Computed values

crystal & space group & theory & remark & average altermagnetic splitting ⟨ΔE⟩ from HSE06 [eV] \\
\hline
Ni$_{5}$Cu$_{2}$O$_{8}$ & P4/mnc & hybrid DFT (HSE06) & - & 0.020 \\
VCsS$_{2}$ & I4$_{1}$22 & a test of r²SCAN+rVV10's magnetic order (no splitting calculated) & not an altermagnet, but too close in energy to one to be ranked & 0.000 \\
Fe$_{12}$V$_{5}$O$_{30}$P & C2 & hybrid DFT (HSE06) & - & 0.050 \\
CuYO$_{3}$ & R$\bar{3}$c & hybrid DFT (HSE06) & - & 0.026 \\